| compound | symmetry | case | theory | remark | result |
|---|---|---|---|---|---|
| C | Fd-3m | Al on C's site at the coherent twin boundary on (111), charge -1 | HSE06 on r2SCAN geometries | not checked against measurements | segregation energy (on the site nearest the fault plane, negative if bound) -0.260 eV; segregation energy (on the lowest site near the fault, negative if bound) -0.328 eV |
| SiC | F-43m | V on Si's site at the extrinsic stacking fault on (111), charge +1 | r2SCAN | not checked against measurements | segregation energy (on the site nearest the fault plane, negative if bound, from the side of the polar fault on which the guest's energy is lower) 0.178 eV; segregation energy (on the lowest site near the fault, negative if bound, from the side of the polar fault on which the guest's energy is lower) 0.052 eV |
| Ru | P63/mmc | Zr on Ru's site at the I2 stacking fault on (0001) | r2SCAN | not checked against measurements | segregation energy (on the site nearest the fault plane, negative if bound) -0.602 eV |
| Hf | P6₃/mmc | P replacing Hf at the I2 fault, (0001) plane, | PBEsol on r2SCAN geometries | not checked against measurements | segregation energy (on the site nearest the fault plane, negative if bound) -0.438 eV |
| Ag | Fm-3m | Ga on Ag's site at the top of the slip by 1/6[11-2] on (111) | PBEsol on r2SCAN geometries | not checked against measurements | segregation energy (on the site nearest the fault plane, negative if bound) -0.034 eV |
| OZn | P6₃mc | P solute atom at an O lattice site near the I1 SF on (0001), charge -1 | HSE06 on r2SCAN geometries | not checked against measurements | segregation energy (on the site nearest the fault plane, negative if bound, from the side of the polar fault on which the guest's energy is lower) -0.064 eV |
| GaN | P63mc | interstitial Li at the inversion domain boundary of the type IDB* on (10-10), charge +1 | HSE06 on r2SCAN geometries | not checked against measurements | segregation energy (on the lowest site in the fault, negative if bound) -0.349 eV |
| Ir | Fm3̄m | Nb_Ir at the ISF on the (111) plane | RPBE on r2SCAN geometries | not checked against measurements | segregation energy (on the site nearest the fault plane, negative if bound) -0.300 eV |
| substitutional Ta on the Si site 3.1 Å below the Ni-terminated δ-Ni₂Si(100) surface | - | axes b < a < c | BEEF-vdW on rescaled rev-vdW-DF2 geometries | the same calculation in rev-vdW-DF2 missed its lab check on pure metals; reference state: metastable, as a structure with a displaced host atom lies lower | segregation energy (from the like site 3.5 Å deep, negative if this site is favored) -0.06 eV |
| Mo | Im-3m | Sb on Mo's site at the top of the slip by 1/2[11-1] on (112) | RPBE on r2SCAN geometries | not checked against measurements | segregation energy (on the site nearest the fault plane, negative if bound) -0.923 eV |
| BN | F4̄3m | Sb_N at the ISF on the (111) plane, charge 0 | PBEsol on r2SCAN geometries | not checked against measurements | segregation energy (on the site nearest the fault plane, negative if bound) -0.410 eV |
| BP | F4̄3m | Al replacing B at the coherent twin interface with (111) twin plane, a rotation twin, charge 0 | PBEsol on rescaled r2SCAN geometries (VASP) | not checked against measurements | segregation energy (on the site nearest the fault plane, negative if bound) -0.091 eV; segregation energy (on the lowest site near the fault, negative if bound) -0.103 eV |
| Ta | Im-3m | Ir on Ta's site at the coherent twin boundary on (112), after sliding sideways from the ideal structure | RPBE on r2SCAN geometries | not checked against measurements | segregation energy (on the site nearest the fault plane, negative if bound) 0.182 eV; segregation energy (on the lowest site near the fault, negative if bound) 0.123 eV |
| Zr | P63/mmc | Al on Zr's site at the I2 stacking fault on (0001) | PBEsol on r2SCAN geometries | not checked against measurements | segregation energy (on the site nearest the fault plane, negative if bound) -0.170 eV |
| Cu | Fm3̄m | Cu-site Re at the (111) ESF | RPBE on r2SCAN geometries | not checked against measurements | segregation energy (on the site nearest the fault plane, negative if bound) 0.029 eV; segregation energy (on the lowest site near the fault, negative if bound) 0.009 eV |
| NiAl | Pm-3m | Ga on Ni's site at the antiphase boundary on (110), with a shift of 1/2[1-11], after sliding sideways from the ideal structure | r2SCAN | not checked against measurements | segregation energy (on the site nearest the fault plane, negative if bound) -0.559 eV |
| GaP | F4̄3m | Zn_Ga at the ISF on the (111) plane, charge -1 | r2SCAN (VASP) | not checked against measurements; uncertain by about 0.005 eV from the potential step across the fault | segregation energy (on the site nearest the fault plane, negative if bound, from the side of the polar fault on which the guest's energy is lower) 0.010 eV; segregation energy (on the lowest site near the fault, negative if bound, from the side of the polar fault on which the guest's energy is lower) 0.002 eV |
| Rh | Fm3̄m | tin on the rhodium sublattice at the γus configuration for (111) slip by 1/6[112̄] | PBEsol on r2SCAN geometries | not checked against measurements | segregation energy (on the site nearest the fault plane, negative if bound) -0.194 eV |
| AsGa | F4̄3m | Bi replacing As at the coherent twin interface with (111) twin plane, a rotation twin, charge 0 | HSE06 on r2SCAN geometries (VASP) | not checked against measurements | segregation energy (on the site nearest the fault plane, negative if bound) -0.026 eV |
| Si-terminated IrSi(011) with one Ir atom 0.6 Å below the surface replaced by Hf | - | axes b < a < c, Hf relaxes off the site | rev-vdW-DF2 | this method missed its lab check on pure metals; reference state: a whole plane shifted sideways, so it may depend on the slab's size | segregation energy (from the like site 3.5 Å deep, negative if this site is favored) 0.17 eV |
| Si | Fd3̄m | sodium interstitial at a coherent twin boundary (CTB) lying on (111), charge +1 | PBEsol on rescaled r2SCAN geometries (VASP) | not checked against measurements | segregation energy (on the lowest site in the fault, negative if bound) -0.693 eV |
| Ru in place of one Al atom in the top plane of the Al/Co-terminated CoAl(110) surface | - | - | RPBE on rescaled rev-vdW-DF2 geometries | the same calculation in rev-vdW-DF2 missed its lab check on pure metals; magnetic, but relaxed without spin; reference state: magnetic, but relaxed without spin | segregation energy (from the like site 4.1 Å deep, negative if this site is favored) -0.54 eV |
| Ti | P6₃/mmc | Pt replacing Ti at the I2 fault, (0001) plane, | r2SCAN | not checked against measurements; this method probably overstates the magnetism | segregation energy (on the site nearest the fault plane, negative if bound) -0.214 eV; segregation energy (on the lowest site near the fault, negative if bound) -0.247 eV |
| Pt | Fm-3m | Zr on Pt's site at the intrinsic stacking fault on (111) | r2SCAN | not checked against measurements | segregation energy (on the site nearest the fault plane, negative if bound) -0.154 eV |